Computed values

SnSiC2 (P63mc)
functional: GGA-PBE
length of lattice vector a: 3.342 Å
c: 11.04 Å
volumetric mass density: 5.312 g/cm3
mean distance to the closest neighbouring atom: 1.967 Å
minimum first-shell distance around C: 1.872 Å
longest center-to-vertex distance in the C coordination polyhedron: 2.213 Å

Ca2SrTi3O9 (Amm2), -4.5% uniaxial strain along [100]
functional: GGA-PBEsol
length of lattice vector a: 3.678 Å
b-axis length: 16.68 Å
c: 5.620 Å
volumetric mass density: 4.385 g/cm3
mean distance to the closest neighbouring atom: 1.960 Å
minimum first-shell distance around Ca: 2.366 Å

Ti2W2AlC3 (P3m1), +1% uniaxial strain along [0001]
functional: r²SCAN
length of lattice vector a: 3.041 Å
c: 23.95 Å
volumetric mass density: 9.112 g/cm3
mean distance to the closest neighbouring atom: 2.215 Å
minimum first-shell distance around C: 2.073 Å
longest center-to-vertex distance in the C coordination polyhedron: 2.224 Å

Gd2PbSe4 (I-42d)
functional: PBE+U
length of lattice vector a: 8.974 Å
c: 8.926 Å